{"formula": "triclinic C6H12CuN2O8", "sg": "No. 2", "xc": "vdW-DF-cx", "total magnetic moment per atom [Bohr magnetons per atom]": 0.0}
{"formula": "tetragonal intermetallic HfCo8", "sg": "No. 139", "case": "AFM, alternating (001) planes", "xc": "TM", "total magnetic moment per atom [Bohr magnetons per atom]": 0.0}